DFT results

Task: estimate the r²SCAN result for O on N's site next to a vacancy of Si in beta-Si3N4 in P63/m (charge -3, on the N site with 3 Si at 1.73 Å, atom: N with 2 Si at 1.61 to 1.62 Å, 1.9 Å from the defect).
Answer: net Bader charge on N in the ground state -2.21 e and Bader charge difference Δq of N (defective minus pristine crystal) 0.10 e